First-principles data

Within r²SCAN, NaAgIn₂Se₄ (R3̄m, rhombohedral) is found to have a compression modulus of 52 GPa.